First-principles data

* In5GaSn (space group Pbcm): r²SCAN magnetic moment 0.0 μB per atom
* Ga3 Mn1 O6 (space group P1): r2SCAN+U (remark: the magnetic order is undecided) magnetic moment 0.0 μB per atom
* O18 Ru2 Sb4 Sr3 (space group P-31m): r²SCAN magnetic moment 0.0 μB per atom
* ScZr (space group R-3m): r2SCAN+D4 magnetic moment 0.0 μB per atom
* Sb2TeS2 (space group Pnma): r2SCAN+D4 magnetic moment 0.0 μB per atom
* O6 Sn2 Zr1 (space group P42/mnm): r²SCAN magnetic moment 0.0 μB per atom
* VMn5Al2Si10 (space group C2): r²SCAN magnetic moment 0.0 μB per atom
* Bi1 Mg1 Nb1 O9 Pb2 Ti1 (space group P3c1): HSE06 magnetic moment 0.0 μB per atom